First-principles data

non-crystalline SiO2 carrying 4.1 OH per nm² of surface, C atom (in C2H6Si; bonded to 3 H and Si; one of 2 alike) of the adsorbed product of the step O-H* + O-SiMe2(NMe2)* → (O)2SiMe2* + HNMe2 (earlier: SiMe2(NMe2)2 binds at O-H and loses NMe2 as HNMe2), coverage = 0.69/nm2 by r2SCAN ΔSCF on r2SCAN+rVV10 geometries (remark: its lab check passed, but had no case like this; one small patch, and a learned potential made the glass; the surface is metastable, as it has a lower form; the product may have lower forms) → C 1s XPS peak position on a binding-energy scale zeroed at the adsorbate-free surface's vacuum level and calibrated with one measured line 290.11 eV